Computed values

[DFT (r2SCAN)] MgZr2Ir3 in P4/mmm: theoretical density = 12.76 g/cm3, mean distance to the closest neighbouring atom = 2.787 angstrom, cell parameter a = 3.323 angstrom, length of lattice vector c = 9.233 angstrom, average Zr-site bond length (12 nearest neighbors) = 2.950 angstrom
[DFT-LDA] CaSnTe2 in P4/mmm: calculated VBM–CBM gap = 0.24 eV
[HSE06+D3] BiGaO2S in P4mm: calculated minimum vertical band gap = 3.531 eV
[r2SCAN+D3(BJ)] InAl3Se4 in P6_3mc, under 1.5 GPa: relative change in volume ΔV/V_0 = -4.497 %